At the r²SCAN+rVV10 level, the reaction SiHCl(g) → SiHCl* (addition to dangling bonds; the Si atom bridges the two sites) at two neighbouring rebonded atoms at a step's foot (bare Si and bare Si) on adsorbate-free Si(001)-2×1 with SB steps in the rebonded configuration (surface supercell of 4.73 nm²) (remark: this method missed its lab check on barriers; no saddle was found; the steps were kept buckled, though a level form with spins is lower in some methods) shows an Ea from the start of the path of 0.00 eV. At the r²SCAN+rVV10 level, the reaction NH2* + EtOH → OEt* + NH3 (EtOH = ethanol) on AlN(0001), with NH2 on three in four of the top Al atoms and NH3 on the rest (1.00 nm² cell) (remark: this method missed its lab check on barriers; an unconfirmed saddle; the polar slab has an unscreened field) shows an activation barrier from the adsorbed state of 2.75 eV and a saddle-point energy relative to the isolated reactants of 2.27 eV. At the r²SCAN+rVV10 level, the reaction O-H* + HfCl4 → O-HfCl3* + HCl (first ligand exchange) on α-quartz SiO2(0001) with 9.7 geminal silanols per nm² (surface supercell of 1.44 nm²) (remark: this method missed its lab check on barriers; a higher saddle may lie on the way) shows an activation energy from the adsorbed state of 0.77 eV, an energy of the transition state above the separated reactants of -0.43 eV, an activation energy of the reverse reaction starting from the adsorbed products of 0.33 eV and an effective energy barrier including the desorption step (largest climb from any state to any later state) of 0.88 eV. At the ωB97M-V//r²SCAN+rVV10 with a CCSD(T) cluster correction level, the reaction SiH2Cl2(g) + H* → SiHCl2* + H2(g) (exchange with a surface group; the two bonds swap partners) at a surface Ge atom on Ge(001)-(2×1):H (surface supercell of 2.56 nm²) (remark: not checked against measurements; a lower path may exist) shows an activation energy from the adsorbed state of 2.51 eV, an energy of the transition state above the separated reactants of 2.18 eV, an activation energy of the reverse reaction starting from the adsorbed products of 2.73 eV and an effective energy barrier including the desorption step (largest climb from any state to any later state) of 2.51 eV. According to RPBE//r²SCAN+rVV10, the reaction Cl* + H* → HCl(g) (recombinative desorption) at neighbouring atoms of two dimers in one row (Si-Cl and Si-H) on hydrogen-covered Si(001)-(2×1) surface, apart from the reaction site, with one tin atom directly underneath that site (surface supercell of 2.36 nm²) (remark: r2SCAN+rVV10 missed its lab check on barriers; a lower path may exist) has an Ea of 2.72 eV, an activation energy of the reverse reaction starting from the adsorbed products of -0.05 eV and an effective energy barrier including the desorption step (largest climb from any state to any later state) of 2.78 eV. At the r²SCAN+rVV10 level, the etch step (*N)2SiF2 + H2O(g) → (*N)SiF2(OH) + *NH (H2O breaking the Si-N back bond; once the site has reacted with 1 HF) on amorphous Si3N4 substrate covered with NH2 at 4.3 per nm² and NH at 4.3 per nm² (at the Si atom initially bonded to two F (1.59, 1.60 Å) and two N (1.72, 1.73 Å), 1.72 Å bond cleaved, 1.16 nm² surface cell) (remark: this method missed its lab check on barriers; its edge-sharing tetrahedra may be unusually reactive; one patch of a glass that a learned potential made; one site of one small amorphous model; the surface is metastable, as it has a lower form) shows an activation energy from the adsorbed state of 1.68 eV, a ΔETS vs. isolated reactants of 1.00 eV and an Ea (reverse) of 1.48 eV. According to RPBE//r²SCAN+rVV10, the etch step H2O2(g) → H2O (near the surface, with no covalent bond to it) + O (on its neighbour Si and a further Si), with the surface's Si-Si parted (the first reaction of H2O2 near the Ge-Si back bond of (*Si)2(*SiH)GeH) on Si0.5Ge0.5(100)-(2×1), with one H on each dimer atom (at a site where one Si atom starts bonded to Si at 2.35, Ge at 2.38, Ge at 2.40, Ge at 2.41 Å, 1.22 nm² cell) (remark: r2SCAN+rVV10 missed its lab check on barriers; another bond may react more easily; one random arrangement of the alloy) has an activation energy from the adsorbed state of 0.73 eV, a ΔETS (relative to the separated reactants) of 0.85 eV, an Eb,rev of 4.91 eV and an Ea,overall (largest rise from any state to a later one) of 0.85 eV. At the HSE06-D3(BJ)//r²SCAN+rVV10 level, the reaction O-H* + Si3H8 → O-SiH(SiH3)2* + H2 on amorphous Al2O3 surface bearing 7.2 OH groups per nm² (supercell area of 1.11 nm²) (remark: r2SCAN+rVV10 missed its lab check on barriers; a higher saddle may lie on the way; includes a surface proton's move; one patch of a glass that a learned potential made; other bonds change too; the slab has a lower form) shows an activation barrier from the adsorbed state of 1.00 eV. At the optB88-vdW//r²SCAN+rVV10 level, the reaction O-H* + Mo(cht)(CO)3 → O-Mo(CO)3(cht·H)* (Mo(cht)(CO)3 = tricarbonyl(cycloheptatriene)molybdenum) on amorphous Ta2O5 with 4.7 OH per nm² (1.27 nm² cell) (remark: r2SCAN+rVV10 missed its lab check on barriers; one patch of a glass that a learned potential made; the saddle may be that of another motion; the slab has a lower form) shows an activation barrier from the adsorbed state of 1.28 eV and a saddle-point energy relative to the isolated reactants of -0.26 eV. At the r²SCAN+rVV10 level, the reaction O-H* + Ru(EtCp)(NC4H4) → O-Ru(NC4H4)* + EtCpH (Ru(EtCp)(NC4H4) = (ethylcyclopentadienyl)(pyrrolyl)ruthenium) on O-terminated TiN(111) with 1 ML O on the sites of the next N layer and H on 1/3 of the O atoms (supercell area of 0.93 nm²) (remark: this method missed its lab check on barriers; the path was followed in a higher electronic state) shows an activation barrier from the adsorbed state of 2.44 eV and a saddle-point energy relative to the isolated reactants of 1.09 eV. At the rev-vdW-DF2//r²SCAN+rVV10 level, the reaction benzotriazole → C6H4N3* + H* (by C-H scission) on clean W(110) surface (supercell area of 1.13 nm²) (remark: r2SCAN+rVV10 missed its lab check on barriers) shows an activation barrier from the adsorbed state of 0.67 eV and a saddle-point energy relative to the isolated reactants of -3.07 eV. According to r²SCAN+rVV10, the reaction WCl5 → WCl4* + Cl* on clean Cu(111) surface (supercell area of 0.88 nm²) (remark: this method missed its lab check on barriers) has an activation barrier from the adsorbed state of 0.23 eV and a saddle-point energy relative to the isolated reactants of -2.60 eV. According to rev-vdW-DF2//r²SCAN+rVV10, the etch step *IrBr2 + *Br → IrBr3(g) (the Ir is an adatom, and takes Br from the terrace) on Ir(111) whose terrace holds 3.9 Br atoms per nm² (cell area 1.02 nm²) (remark: not checked against measurements; a higher saddle may lie on the way; the saddle may be that of another motion) has an Ea of 0.13 eV and an Ea,rev (from the adsorbed products) of 0.11 eV. At the r²SCAN+rVV10 level, the ligand transfer Cl* + Zn(C2H5)2 → C2H5* + ZnCl(C2H5), which hands C2H5 to a top Co atom (originally bonded to 5 Cl) on CoCl2(10-14) (1.49 nm² cell) (remark: this method missed its lab check on barriers; a lower path may exist; a spin crossing wasn't calculated) shows an activation energy from the adsorbed state of 0.82 eV and a ΔETS (relative to the separated reactants) of -0.07 eV. According to r²SCAN+rVV10, the reaction SiHCl(g) → SiHCl* (addition to dangling bonds; the Si atom bridges the two sites) at two neighbouring atoms of a step's edge (bare C and bare C) on otherwise H-terminated 4H-SiC(0001) with bilayer steps (surface supercell of 2.62 nm²) (remark: this method missed its lab check on barriers; a spin crossing wasn't calculated) has an activation energy from the adsorbed state of 0.07 eV, an energy of the transition state above the separated reactants of -3.25 eV and an energy barrier of the reverse step of 0.27 eV. According to RPBE//r²SCAN+rVV10, the reaction SiH3(NiPr2) → SiH3* + NiPr2* (SiH3(NiPr2) = (diisopropylamino)silane) on bare Mo(110) (1.12 nm² cell) (remark: r2SCAN+rVV10 missed its lab check on barriers) has an activation barrier from the adsorbed state of 1.32 eV and a saddle-point energy relative to the isolated reactants of -0.46 eV.